Task: estimate the r2SCAN result for a S vacancy defect in 2H-tungsten(IV) sulfide (2H polytype, at the measured lattice, charge 0) (remark: the vacancy's electrons may be shared out unevenly).
Answer: Bader charge of W (mean over 3 atoms 2.4 Å from the defect's centre) 1.16 e, Bader charge of S (mean over 6 atoms 3.1 Å from the defect's centre) -0.70 e, Bader charge of S (one atom 3.2 Å from the defect's centre) -0.69 e, Bader charge of S (mean over 3 atoms 3.5 Å from the defect's centre) -0.68 e, Bader charge of W (mean over 3 atoms 3.9 Å from the defect's centre) 1.35 e and Bader charge of S (mean over 6 atoms 4.4 Å from the defect's centre) -0.66 e

Task: estimate the r2SCAN result for W at the Ta position in tantalum(III) nitride in P-6m2, #187.
Answer: Bader charge of W 1.29 e, magnetic moment of W 0.0 μB, relaxation volume -1.6 Å³ and shortest W-N distance 2.21 Å